First-principles data

MoTa5W4 [P4/mmm] by r²SCAN => ΔH_f -0.1 eV/atom
C24H22Mn3N28 [C2] by r2SCAN+rVV10 => ΔH_f 0.1 eV/atom
As2CaRh [Cmcm] by r²SCAN => ΔH_f -0.8 eV/atom
Rh5TiZr6 [Immm] by r²SCAN => ΔH_f -0.7 eV/atom
AuFe2Pt [Pmmm] by r²SCAN => ΔH_f -0.1 eV/atom
Nb3Ta4Ti4 [C2/m] by r²SCAN => ΔH_f 0.0 eV/atom
Am4CeN5 [R-3m] by r²SCAN => ΔH_f -1.4 eV/atom
Rb2CaSn2Se4 [C2/m] by r2SCAN+rVV10 => ΔH_f -1.2 eV/atom
AlScZn2 [P4/mmm] by r²SCAN => ΔH_f -0.4 eV/atom
C3H16As2N2O8 [C2/c] by r2SCAN+rVV10 => ΔH_f -0.8 eV/atom
AgDySn [P6_3mc] by r²SCAN => ΔH_f -0.7 eV/atom
C13H19BO3 [P-1] by r2SCAN+rVV10 => ΔH_f -0.3 eV/atom
KFeIrP2 [I-4m2] by r²SCAN => ΔH_f -0.6 eV/atom
GeMoTi2 [P4/mmm] by r²SCAN => ΔH_f -0.5 eV/atom
ScZr2 [C2/m] by r²SCAN => ΔH_f 0.0 eV/atom
NaPd6U [P4/mmm] by r²SCAN => ΔH_f -0.4 eV/atom
LaO6Sr2U [P2_1/c] by r2SCAN+U => ΔH_f -3.5 eV/atom
Cu5Mo3O30Sr10W2 [P-1] by r2SCAN+U => ΔH_f -2.4 eV/atom
BaCs4S12U3 [Im-3m] by r2SCAN+rVV10 => ΔH_f -1.6 eV/atom
C8H20O4P2Se5 [P-1] by r2SCAN+rVV10 => ΔH_f -0.4 eV/atom
Cu5Ge2S7 [Cc] by r²SCAN => ΔH_f -0.4 eV/atom
Ag3BiF7 [Cm] by r²SCAN => ΔH_f -1.7 eV/atom
K2Cr2SnS6 [C2/m] by r²SCAN => ΔH_f -1.1 eV/atom
PtSe2 [Pnma] by r²SCAN => ΔH_f -0.4 eV/atom